crystal  symmetry  system  theory  magnetic moment of Ir (in the lowest state) [μB]  relaxation volume (in the lowest state) [Å³]  shortest Ir-Zr distance (in the lowest state) [Å]
cubic ZrC  Fm-3m, No. 225  vacancy-mediated Ir diffusion, substitutional on the C site, paired with V_C  r²SCAN  0  17.3  2.47